DFT results

At the PBE+SOC level, LuAl2 in Fd-3m (on the lattice of YAl2) shows a density of states N(E) averaged over approximately E_F ± 0.2 eV of 0.588 states/eV per atom. At the DFT-r2SCAN level, TiNbMo2 in No. 225 (remark: doubtful) shows a density of states N(E) averaged over approximately E_F ± 0.2 eV of 1.114 states/eV per atom.